Calculated properties

Crystal; Symmetry; System; Theory; ħω_p (Drude) [eV]
NiAlSi; Ima2; -; r2SCAN, from the optical spectrum; 6.11
Li3MgS8; R-3; wavelength: 633, thickness: 10; r2SCAN, from the optical spectrum; 1.41
TaAs4; C2/c; -; r2SCAN+rVV10, from the optical spectrum; 3.78
La3Mg2P2Se2; R-3m; -; r2SCAN+rVV10, from the optical spectrum; 3.66
HoIn; Pm-3m; -; r2SCAN, from the optical spectrum; 4.14
BaSrAg2O4; P4/mmm; -; r2SCAN, from the optical spectrum; 4.38
LiGa2Al; P4/mmm; -; r2SCAN, from the optical spectrum; 9.74
K2HfTe2Br; P-3m1; -; r2SCAN+rVV10, from the optical spectrum; 2.63
KCu2Se2; I4/mmm; -; r2SCAN+rVV10, from the optical spectrum; 2.68
NaLi2Ti4O8; P-4m2; wavelength: 555, thickness: 200; r2SCAN, from the optical spectrum; 2.45
NaLi2Ga; Fm-3m; -; r2SCAN, from the optical spectrum; 5.92
La2Y2O5; R-3m; -; r2SCAN, from the optical spectrum; 2.53
La3Zn2N3; I4/mmm; -; r2SCAN, from the optical spectrum; 3.07
ZnSc8Hf7N16; R-3m; -; r2SCAN, from the optical spectrum; 4.97
AlTi4Si2N8; P63mc; -; r2SCAN, from the optical spectrum; 3.63
BaPd2Al2; I4/mmm; -; r2SCAN, from the optical spectrum; 5.35